CsGeI₂Br [No. 123] / DFT (PBEsol) (remark: doubtful: the gap is so narrow that the bands may be inverted) / conduction-band effective mass: 0.06 m0